I41md NbP(001) on I4/m Nb4N5(001) by r2SCAN+rVV10 (remark: the work of separation and contact potential missed their lab checks) -> work of separation 1.72 J/m2, contact potential difference Φ(NbP) − Φ(Nb4N5) 1.47 eV
V2O5 (Cc, monoclinic), for T = 300 K by r²SCAN -> cubic-to-harmonic force ratio in percent at classical thermal displacements 15, percentage contribution of four-phonon processes to the scattering of heat-carrying phonons 19, percent of lattice heat conduction due to interband phonon tunneling 24
Sr3Ir4Zn4 (I-43m, cubic), 193Ir Mössbauer spectrum by r²SCAN -> Ir quadrupole splitting -3.71 mm/s, principal component of the electric field gradient at the iridium site -24.0 ×10²¹ V/m², η of the EFG at Ir 0.00
Hf2FeCo3 (R-3m, rhombohedral) by r2SCAN+SOC -> μ_orb of Hf (spins ∥ c) -0.037 μ_B, μ_orb of Hf (spins ∥ a) -0.036 μ_B
Rh4IrZn (Pmmm, orthorhombic), 193Ir Mössbauer spectrum by r²SCAN -> Ir quadrupole splitting 0.13 mm/s, principal component of the electric field gradient at the iridium site 0.83 ×10²¹ V/m², η of the EFG at Ir 0.50
KCaMoF6 (P-31c, trigonal) by r2SCAN+SOC -> MAE per unit volume 0.72 MJ/m³, magnetic anisotropy ΔE 0.71 meV per magnetic atom, magnetic anisotropy field HK 8.2 T, magnetic hardness parameter κ 4.30, theoretical maximum energy product 10 kJ/m³
Mg2TaN3 (C2/m), Ta on Mg's site, site 2d at 0 0.5 0.5 by r2SCAN with HSE06 band edges (remark: further charges may be stable) -> (3+/2+) level relative to the valence band maximum 2.11 eV, (2+/+) level relative to the valence band maximum 2.12 eV
FeV4O12 (P1, triclinic) by r2SCAN+U -> volume per atom 14 Å3/atom
alpha-quartz SiO2 (P3221), F on O's site next to N on O's site by r²SCAN -> binding energy (F_O^{+} + N_O^{+} → (F_O-N_O)^{2+}, > 0 is attractive) -0.69 eV
α-Bi2O2(SeO3) (Aem2), interstitial O, in the growth that favours it most by r2SCAN+rVV10 with HSE06 band edges (remark: further charges may be stable) -> formation energy at the VBM for charge state 0 0.73 eV, formation energy at the VBM for charge state -2 4.69 eV
PtAuTeO6 (C2/c, monoclinic) by r2SCAN shifted to the HSE06 gap -> n at 589 nm 2.25
FeRh2Ir (I-4m2, tetragonal) by r2SCAN+SOC -> mL(Fe) with the spin axis along [1 0 0.35] 0.073 μ_B, mL(Ir) with the spin axis along [1 0 0.35] -0.028 μ_B, orbital magnetic moment of iron with spins along the b axis 0.078 μ_B
FeIF3 (P21/c, monoclinic) by r2SCAN+SOC -> mL(Fe) with the spin axis along [−0.43 0 1] 0.036 μ_B, mL(I) with the spin axis along [−0.43 0 1] 0.012 μ_B, orbital magnetic moment of iron with spins along the b axis 0.018 μ_B
La3Ga5O12 (Ia-3d) by r²SCAN -> polaron-renormalised hole mass 15 mₑ
Ba2(BO3)Br (P-3m1, trigonal), Br_O by r2SCAN with HSE06 band edges -> classical barrier for nonradiative hole capture in charge state 0 0.15 eV, luminescence peak if a centre of charge 0 captures a hole radiatively 1.06 eV, FWHM at room temperature of the luminescence from hole capture by a centre of charge 0 0.98 eV
CoIrPt (I4mm, tetragonal), 193Ir Mössbauer spectrum by r²SCAN -> Ir quadrupole splitting 0.70 mm/s, principal component of the electric field gradient at the iridium site 4.57 ×10²¹ V/m², η of the EFG at Ir 0.00
ScNiSi3 (Cmmm) by r2SCAN+SOC (remark: The undoped crystal's own electrons and holes change the coefficient by 10 μV/K or more up to 10²¹ per cm³ at 300 K, up to 10²¹ at 600 K and up to 10²¹ at 900 K, and the second set's often at heavier doping and lower temperature too. Those values hang on the overlap, and on giving electrons and holes the same relaxation time) -> Seebeck coefficient S of the undoped material at room temperature 2 μV/K, Seebeck coefficient S of the undoped material at 600 K 5 μV/K, Seebeck coefficient S of the undoped material at 900 K 9 μV/K
Ti2N (111)–Ir (111) interface by r2SCAN+rVV10 (remark: this method failed its lab check) -> angle of contact 51 deg
Y2SiO5 (P21/c, monoclinic), Si_i by r2SCAN with HSE06 band edges (remark: further charges may be stable) -> (3-/4-) level's depth below the conduction band minimum 0.24 eV
MnRe2O8 (C2/m, monoclinic) by r2SCAN+SOC -> μ_orb of Mn (spins ∥ [1 0 −1]) 0.003 μ_B, μ_orb of Re (spins ∥ [1 0 −1]) -0.005 μ_B
TlGeVBr6 (P312, trigonal) by r2SCAN+SOC -> μ_orb of V (spins ∥ c) 0.002 μ_B, μ_orb of Br (spins ∥ c) 0.002 μ_B, μ_orb of V (spins ∥ [1 −1 0]) -0.043 μ_B, μ_orb of Br (spins ∥ [1 −1 0]) 0.003 μ_B
Ba2MnAs2 (Ibam, orthorhombic) by r²SCAN -> AFM ordering temperature (TN) 64 K, magnetic transition temperature (MFA) 573 K, TCW -660 K
Zr3O3N2 (Cm), Nb on Zr's site, site 2a at 0.67 0 0.19, in the growth that favours it most by r2SCAN with HSE06 band edges -> energy of defect formation with the Fermi level at the gap centre 0.43 eV
Y5Os4Ge10 (P4/mbm, tetragonal), 189Os Mössbauer spectrum by r²SCAN -> e²qQ for Os -6.64 mm/s, principal component of the electric field gradient at the osmium site -9.32 ×10²¹ V/m², η of the EFG at Os 0.85